First-principles data

* gaseous Pt(OH)(dmap), name: (1-dimethylamino-2-propoxo)(hydroxo)platinum: ωB97M-V//ωB97X-D3(BJ) (remark: not checked against measurements) vertical ionization energy 7.81 eV, adiabatic IE 7.23 eV, EA_v 0.19 eV, EA (adiabatic) 1.11 eV
* gaseous AlCl2(OSiMe3), name: dichloro(trimethylsiloxo)aluminium: CCSD(T)//ωB97X-D3(BJ) (remark: not checked against measurements) vertical ionization energy 10.61 eV, adiabatic IE 9.43 eV, EA (adiabatic) 1.04 eV, vertical detachment energy (VDE) of the anion 2.48 eV
* gaseous SiF(OMe)3, name: fluorotrimethoxysilane: CCSD(T)//ωB97X-D3(BJ) (remark: not checked against measurements) vertical ionization energy 11.23 eV, adiabatic IE 10.20 eV
* gaseous TaO(OH)(OtBu)2, name: bis(tert-butoxo)(hydroxo)oxotantalum: B2GP-PLYP-D3(BJ)//ωB97X-D3(BJ) (remark: not checked against measurements) vertical ionization energy 9.83 eV, adiabatic IE 9.31 eV
* gaseous Co(O2CH)2, name: bis(formato)cobalt: CCSD(T)//ωB97X-D3(BJ) (remark: not checked against measurements) vertical ionization energy 10.41 eV, adiabatic IE 9.53 eV, EA_v 0.63 eV, electron affinity (adiabatic, anion rearranged) 1.34 eV, E(neutral) − E(anion) at the rearranged anion geometry 2.66 eV
* gaseous Mn(CO)4, name: tetracarbonylmanganese: CCSD(T)//ωB97X-D3(BJ) (remark: not checked against measurements; a large triples correction; a ground state's spin is unsure) vertical ionization energy 7.51 eV
* gaseous NbEtCl4, name: tetrachloro(ethyl)niobium: CCSD(T)//ωB97X-D3(BJ) (remark: not checked against measurements) vertical ionization energy 10.11 eV, adiabatic IE 8.76 eV, EA_v 2.32 eV, EA (adiabatic) 2.73 eV, vertical detachment energy (VDE) of the anion 2.96 eV
* gaseous Co(acac)(C2H4), name: (acetylacetonato)(ethylene)cobalt: PBE0-D3(BJ)//ωB97X-D3(BJ) (remark: not checked against measurements) vertical ionization energy 7.16 eV, adiabatic IE 6.47 eV, EA (adiabatic) 0.12 eV, vertical detachment energy (VDE) of the anion 0.27 eV
* gaseous Sc(NH2)(OEt)2, name: amidodiethoxoscandium: B2GP-PLYP-D3(BJ)//ωB97X-D3(BJ) (remark: not checked against measurements) vertical ionization energy 8.81 eV, adiabatic IE 8.15 eV, EA (adiabatic) 0.19 eV, vertical detachment energy (VDE) of the anion 0.39 eV
* gaseous MoCl3(OEt), name: trichloro(ethoxo)molybdenum: CCSD(T)//ωB97X-D3(BJ) (remark: not checked against measurements) vertical ionization energy 8.20 eV, adiabatic IE 7.90 eV, EA_v 1.38 eV, EA (adiabatic) 2.41 eV, vertical detachment energy (VDE) of the anion 3.19 eV
* gaseous AlCl3(py), name: trichloro(pyridine)aluminium: CCSD(T)//ωB97X-D3(BJ) (remark: not checked against measurements) vertical ionization energy 10.75 eV, adiabatic IE 9.94 eV, EA_v 0.85 eV, EA (adiabatic) 1.37 eV, vertical detachment energy (VDE) of the anion 1.65 eV
* gaseous MoCl5(OSiMe3), name: pentachloro(trimethylsiloxo)molybdenum: r2SCAN-D4//ωB97X-D3(BJ) (remark: not checked against measurements) vertical ionization energy 9.66 eV, EA_v 3.65 eV, EA (adiabatic) 4.04 eV, vertical detachment energy (VDE) of the anion 4.06 eV
* gaseous Mn(OH)(CO)3, name: tricarbonyl(hydroxo)manganese: CCSD(T)//ωB97X-D3(BJ) (remark: not checked against measurements) vertical ionization energy 8.98 eV
* gaseous SbH(NEtMe)2, name: bis(ethylmethylamido)hydridoantimony: PBE0-D3(BJ)//ωB97X-D3(BJ) (remark: not checked against measurements) vertical ionization energy 7.26 eV, adiabatic IE 6.95 eV
* gaseous As(NEtMe)2(OH), name: bis(ethylmethylamino)(hydroxy)arsine: ωB97M-V//ωB97X-D3(BJ) (remark: not checked against measurements) vertical ionization energy 7.97 eV, adiabatic IE 7.33 eV
* gaseous CrCp(CO)2(NO), name: dicarbonyl(cyclopentadienyl)(nitrosyl)chromium: B2GP-PLYP-D3(BJ)//ωB97X-D3(BJ) (remark: not checked against measurements; the double hybrid and the other functionals disagree) vertical ionization energy 9.68 eV, adiabatic IE 9.50 eV, EA (adiabatic) -1.13 eV
* gaseous Sc(NHMe)3, name: tris(methylamido)scandium: ωB97M-V//ωB97X-D3(BJ) (remark: not checked against measurements) vertical ionization energy 8.14 eV, adiabatic IE 7.56 eV
* gaseous Sc(NEtMe)2(OH), name: bis(ethylmethylamido)(hydroxo)scandium: r2SCAN-D4//ωB97X-D3(BJ) (remark: not checked against measurements) vertical ionization energy 6.97 eV, first adiabatic ionization energy (cation relaxes to a rearranged structure) 6.55 eV, EA (adiabatic) 0.39 eV, vertical detachment energy (VDE) of the anion 0.65 eV
* gaseous Rh(iPr-amd)(C2H4), name: (N,N'-diisopropylacetamidinato)(ethylene)rhodium: r2SCAN-D4//ωB97X-D3(BJ) (remark: not checked against measurements) vertical ionization energy 6.36 eV, adiabatic IE 6.15 eV, EA_v 0.30 eV, EA (adiabatic) 0.89 eV, vertical detachment energy (VDE) of the anion 1.49 eV
* gaseous Cr(CO)5(PF3), name: pentacarbonyl(trifluorophosphine)chromium: r2SCAN-D4//ωB97X-D3(BJ) (remark: not checked against measurements; the double hybrid and the other functionals disagree) vertical ionization energy 8.89 eV, adiabatic IE 8.56 eV
* gaseous La(iPr-fmd)3, name: tris(N,N'-diisopropylformamidinato)lanthanum: ωB97M-V//ωB97X-D3(BJ) (remark: not checked against measurements) vertical ionization energy 7.17 eV, adiabatic IE 6.76 eV
* gaseous Y(NMe2)3, name: tris(dimethylamido)yttrium: PBE0-D3(BJ)//ωB97X-D3(BJ) (remark: not checked against measurements) vertical ionization energy 6.82 eV, adiabatic IE 6.66 eV, EA_v 0.23 eV, EA (adiabatic) 0.52 eV, vertical detachment energy (VDE) of the anion 0.69 eV
* gaseous Ge(hmds)(OH), name: (bis(trimethylsilyl)amido)(hydroxo)germanium: r2SCAN-D4//ωB97X-D3(BJ) (remark: not checked against measurements) vertical ionization energy 8.26 eV, adiabatic IE 7.76 eV, EA (adiabatic) 0.59 eV, vertical detachment energy (VDE) of the anion 1.15 eV
* gaseous La(NMe2)2(OH), name: bis(dimethylamido)(hydroxo)lanthanum: ωB97M-V//ωB97X-D3(BJ) (remark: not checked against measurements) vertical ionization energy 7.30 eV, adiabatic IE 6.56 eV, EA_v 0.06 eV, EA (adiabatic) 0.25 eV, vertical detachment energy (VDE) of the anion 0.38 eV